DFT results

Crystal	Symmetry	Functional	Remark	Result
potassium copper telluride (K₃CuTe₂)	R3̄c, No. 167	HSE06	-	calculated least direct gap 3.06 eV; calculated band gap with spin-orbit coupling 2.66 eV; density 2.91 g/cm³; energy above competing phases 20 meV/atom
LiAl₂SbO₆	R3, No. 146	HSE06	-	calculated least direct gap 5.10 eV; calculated band gap with spin-orbit coupling 5.05 eV
bismuth indium oxide (BiIn₃O₆)	Ia3̄, No. 206	HSE06	-	calculated least direct gap 2.61 eV; calculated band gap with spin-orbit coupling 2.59 eV
calcium yttrium hafnium telluride (CaY₂HfTe₆)	C2/m, No. 12	r²SCAN+rVV10	-	calculated least direct gap 1.71 eV
hafnium zirconium oxide (HfZrO₄)	P2₁, No. 4	HSE06	-	calculated least direct gap 5.85 eV; calculated band gap with spin-orbit coupling 5.68 eV
Cd₂GeSiN₄	Pc, No. 7	HSE06	-	calculated least direct gap 3.02 eV; calculated band gap with spin-orbit coupling 2.60 eV; density 6.38 g/cm³; energy above competing phases 74 meV/atom
tantalum vanadium oxide (Ta₂V₄O₉)	P3̄c1, No. 165	HSE06	-	calculated least direct gap 2.29 eV; calculated band gap with spin-orbit coupling 2.16 eV
barium gallium oxide (BaGa₄O₇)	P3̄1c, No. 163	r²SCAN	-	calculated least direct gap 3.88 eV
cubic HfW₂O₈	-	HSE06	-	calculated least direct gap 5.53 eV
magnesium cadmium sulfide (Mg₂CdS₃)	Fdd2, No. 43	HSE06	-	calculated least direct gap 3.57 eV; density 3.02 g/cm³; energy above competing phases 15 meV/atom
calcium zirconium oxide (CaZr₂O₅)	C2/c, No. 15	r²SCAN	-	calculated least direct gap 4.37 eV
calcium titanium nitride (CaTiN₂)	Pmmn, No. 59	r²SCAN	-	calculated least direct gap 1.09 eV
PbAl2O4	P1	HSE06	-	calculated least direct gap 5.06 eV; calculated band gap with spin-orbit coupling 4.68 eV
calcite-type ZnCO₃	-	HSE06	-	calculated least direct gap 6.84 eV
NaHoP4O12	P21/c	HSE06	4f levels left out	calculated least direct gap 7.70 eV
cesium gallium telluride (CsGaTe₂)	I4/mcm, No. 140	HSE06	-	calculated least direct gap 2.22 eV; calculated band gap with spin-orbit coupling 1.48 eV